Simulation summary

## YNiIn (P31m), Ti substituting for Y, 1 in 9
PET-MAD-S 1.6 (machine-learned potential) results
substitution energy: 1.1 eV

## orthorhombic BaSrLa₂Cu₂S₆ (Amm2)
PET-OMat-S+D3(BJ) (machine-learned potential) results
bulk modulus: 52 GPa

## scheelite-type barium molybdate, (001) facet, 12.6 Å film
hybrid DFT (HSE06) results
calculated band gap: 5.6 eV
experiment: bulk BaMoO4 (scheelite, I41/a): optical gap = 4.47 eV (powder, ball-milled 30 min at 850 rpm, crystallite size 27 nm, UV-Vis absorption)

## hexagonal ZrWN₂ (P6̄m2), Bi(Zr), 1 in 8
r2SCAN+rVV10 results
density of states within about 0.4 eV of the Fermi level: 0.408 states/eV per atom

## tetragonal Hf₅Mn₄Ru (P4/mmm)
hybrid DFT (HSE06) results
density of states within about 0.2 eV of the Fermi level: 0.673 states/eV per atom
spin polarisation near the Fermi level: -39.59 %
largest spin moment on one atom: 4.063 μB

## orthorhombic Mg₄YAg (Pmma), Zn(Mg) (next to 2 Ag, 8 Mg and 2 Y), 1 in 16
DFT (r2SCAN) results
lattice constant a: 8.738 Å
lattice constant b: 4.078 Å
lattice constant c: 7.675 Å
mean distance from the doped site to its 12 nearest neighbours: 3.101 Å
change in volume per atom: -1.846 %

## anti-CdCl2-type diyttrium carbide, neutral Oᵢ, 36-atom cell
hybrid DFT (HSE06) results
density of states within about 0.4 eV of the Fermi level: 0.481 states/eV per atom

## trigonal MgTlO₆I (P312), neutral Tlᵢ, 27-atom cell, from the pure elements
DFT-PBEsol results
formation energy: 2.2 eV

## NiAgSe₃, (010) thin film, about 12 Å thick (on the ordered crystal's own axes), with S for the outermost Se
DFT-PBEsol results
work function: 5.3 eV

## orthorhombic NbPtSi (Pnma), (010) facet, 5.7 Å film
r2SCAN+SOC results
remark: doubtful: it includes the strain energy of another functional's geometry
surface energy: 2.4 J/m²

## monoclinic Sm₃SbO₃ (C2/m)
hybrid DFT (HSE06) results
largest spin moment on one atom: 5.040 μB

## OsTlCl6 (R-3m), neutral Cl-on-Os antisite, 32-atom cell
hybrid DFT (HSE06) results
calculated widest gap near the Fermi level: 1.866 eV
calculated gap between filled and empty levels: 1.866 eV
net spin moment of the cell: 3 μB
largest spin moment on one atom: 2.145 μB

## orthorhombic HfIrAl₂ (Cmcm), Ru(Ir), 1 in 8
MACE-MPA-0 (machine-learned potential) results
substitution energy: 0.9 eV

## orthorhombic Sr₄GaSi₃ (Pmm2), Sn(Ga), 1 in 4
hybrid DFT (HSE06) results
remark: doubtful: the average over energy may be far from the value at the Fermi level itself, and can even change the other way
density of states within about 0.4 eV of the Fermi level: 0.244 states/eV per atom

## orthorhombic Ba₂HfOS₃ (Immm), (010) facet, 7.5 Å film
DFT-PBEsol results
electron affinity: 2.8 eV

## monoclinic Ca₂AgCu₂ (C2/c)
AM05 results
remark: doubtful: it includes the strain energy of another functional's geometry
formation energy: -0.1 eV per atom